DFT results

| Formula | Case | Method | Remark | Transition-state level on the energy profile, with the gas-phase reactant as zero [eV] | Coverage-induced shift of the transition-state energy from its clean-surface value, both relative to the gas phase [eV] |
|---|---|---|---|---|---|
| reaction Mo(N(CH3)2)4* → Mo(N(CH3)2)3* + N(CH3)2* on Mo(110) precovered with 9.1 NH per nm² | cell cross-section 1.75 nm^2 | RPBE//rev-vdW-DF2 | the barrier may be too high, as the path starts above the reactants' lowest state; the layer rearranges into a higher form than its reference, and a lower one may exist | 3.62 | 4.14 |